According to DD-PBE0 on HSE06 geometries, a S dopant on a C site paired with a C self-interstitial in 4H-silicon carbide (4H polytype, charge +1, spin 1/2, on the hexagonal site of C, about C1 symmetry, nucleus: C with 4 Si at 1.86 to 1.89 Å, 2.69 Å from the atom with the most spin) has a ¹³C isotropic hyperfine parameter a$_{iso}$ of 25.4 MHz, a dipolar ¹³C hyperfine coupling constant T (A∥ = a$_{iso}$ + 2T) of 3.00 MHz and a spin density integrated over the atom's Voronoi cell of 0.028 electrons.

According to r²SCAN on HSE06 geometries, a substitutional Tc atom in cubic diamond (carbon) (charge +1, spin 1, about Td symmetry, nucleus: C with 4 C at 1.52 to 1.55 Å, 3.93 Å from the atom with the most spin, mean of 12 alike) (remark: in a test radical the isotropic part was over 25% off the all-electron value) has a ¹³C isotropic hyperfine parameter a$_{iso}$ of 1.36 MHz and a dipolar ¹³C hyperfine coupling constant T (A∥ = a$_{iso}$ + 2T) of 0.51 MHz.